* CH3C* + O* → CH2C* + OH* step on the (10-15) surface of Ru: harmonic transition-state theory on r2SCAN+rVV10//rev-vdW-DF2 (remark: the same calculation in rev-vdW-DF2 missed its lab check on barriers) log10 of the forward rate coefficient in s⁻¹ per surface site at 200 °C, for unit coverages of the reactants 0.4, log10 of the forward rate coefficient in s⁻¹ per surface site at 300 °C, for unit coverages of the reactants 2.4, log10 of the forward rate coefficient in s⁻¹ per surface site at 400 °C, for unit coverages of the reactants 3.9, log10 of the reverse reaction rate per site in s⁻¹ at unit coverages and 300 °C 1.6